DFT results

Formula, Case, Method, Remark, Result
Ti(0001) slab with a single Sn-for-Ti substitution at 2.2 Å depth, -, RPBE on rescaled rev-vdW-DF2 geometries, "the same calculation in rev-vdW-DF2 missed its lab check on pure metals; magnetic, but relaxed without spin", "substitution energy (Sn taken from solid α-Sn, Ti returned to solid Ti) -0.56 eV"
Li_Ta in a-Ta₅₀C₂₅N₂₅, "mean across local environments, one per site", PBEsol on r2SCAN geometries, not checked against measurements; a learned potential made the glass, substitution energy (against bulk Li and bulk Ta) 0.90 eV
Ga_Ni defect 5.0 Å beneath the Ni/Si-terminated (010) surface of NiSi, b < a < c setting, r2SCAN+rVV10 on rescaled rev-vdW-DF2 geometries, the same calculation in rev-vdW-DF2 missed its lab check on pure metals, "substitution energy (Ga taken from gaseous GaH3 minus 3/2 H2, Ni returned to ferromagnetic solid Ni) 0.98 eV"
Si-terminated ZrSi₂(021) slab with Sc substituted at one Si site 0.4 Å below the surface, lattice parameters c < a < b, rev-vdW-DF2, "this method missed its lab check on pure metals; run without spin, though it may be magnetic", "substitution energy (Sc taken from solid Sc, Si returned to solid Si) 0.42 eV; segregation energy (from the like site 5.3 Å deep, negative if this site is favored) -1.08 eV"